{"compound": "Sn2PbSeTe2", "space_group": "P3m1", "method": "PET-OMat-S (machine-learned potential)", "lowest zone-centre optic mode frequency (negative when imaginary) [1/cm]": 31.27}
{"compound": "ordered ZnSe0.5Te0.5", "space_group": "P3m1, No. 156", "system": "uniaxial [0001] strain of +1%", "method": "SevenNet-l3i5 (machine-learned potential)", "lowest zone-centre optic mode frequency (negative when imaginary) [1/cm]": 47.73}
{"compound": "SrSn2As2", "space_group": "R-3m", "system": "+1.6% biaxial strain in the (0001) plane, other dimensions held", "method": "revPBE+D3(BJ)", "lowest zone-centre optic mode frequency (negative when imaginary) [1/cm]": 66.31}
{"compound": "CdS", "space_group": "P63mc, No. 186", "system": "at a pressure of 0.5 GPa", "method": "PBE", "lowest zone-centre optic mode frequency (negative when imaginary) [1/cm]": 33.81}
{"compound": "half-Heusler HfNiSi", "method": "PW91", "lowest zone-centre optic mode frequency (negative when imaginary) [1/cm]": 233.3}
{"compound": "ordered Sn0.5Si0.5O2", "space_group": "Cmmm, No. 65", "system": "biaxial ε∥ = +1.5%, (010) plane", "method": "PBEsol", "lowest zone-centre optic mode frequency (negative when imaginary) [1/cm]": 158.4, "mean electronic dielectric constant ε∞": 4.227, "static refractive index n(0) averaged over directions": 2.056}
{"compound": "CoTl3", "space_group": "P42/mnm, No. 136", "method": "SevenNet-l3i5 (machine-learned potential)", "lowest zone-centre optic mode frequency (negative when imaginary) [1/cm]": -41.04}
{"compound": "Ga3Al3As5Sb", "space_group": "P3m1, No. 156", "system": "biaxial ε∥ = +2%, (0001) plane", "method": "GFN1-xTB (tight binding)", "lowest zone-centre optic mode frequency (negative when imaginary) [1/cm]": 26.32}
{"compound": "GeSnS2Se2", "system": "sheet, in-plane strain: +2.4%, biaxial", "method": "r2SCAN", "lowest zone-centre optic mode frequency (negative when imaginary) [1/cm]": 81.68}
{"compound": "AgCuH2O2", "space_group": "P-4m2, No. 115", "method": "MACE-MPA-0 (machine-learned potential)", "lowest zone-centre optic mode frequency (negative when imaginary) [1/cm]": -70.26}
{"compound": "8H-ZnS", "system": "uniaxial [0001] strain of +3%", "method": "PBE", "lowest zone-centre optic mode frequency (negative when imaginary) [1/cm]": 33.05, "mean electronic dielectric constant ε∞": 5.969, "static refractive index n(0) averaged over directions": 2.443, "experimental value": "unstrained ZnS (F-43m): refractive index = 2.26 (infrared ATR crystal); unstrained ZnS (zincblende, F-43m): electronic permittivity = 5.14"}
{"compound": "MoNi", "space_group": "R-3m, No. 166", "method": "MACE-MPA-0 (machine-learned potential)", "lowest zone-centre optic mode frequency (negative when imaginary) [1/cm]": 48.35}
{"compound": "BaGa2HfO6", "space_group": "I-42m, No. 121", "method": "SevenNet-0 (machine-learned potential)", "lowest zone-centre optic mode frequency (negative when imaginary) [1/cm]": -224.6}
{"compound": "CdMg3Sn2O8", "space_group": "Imm2, No. 44", "method": "MACE-MPA-0 (machine-learned potential)", "lowest zone-centre optic mode frequency (negative when imaginary) [1/cm]": 110.1}
{"compound": "ordered Ga0.5In0.5As", "space_group": "P3m1, No. 156", "system": "constrained to the GaInP2 lattice", "method": "PET-OMAD-S (machine-learned potential)", "lowest zone-centre optic mode frequency (negative when imaginary) [1/cm]": 15.67}
{"compound": "Bi2FeAlO6", "space_group": "C2/m", "method": "PET-OMat-S (machine-learned potential)", "lowest zone-centre optic mode frequency (negative when imaginary) [1/cm]": -188.9}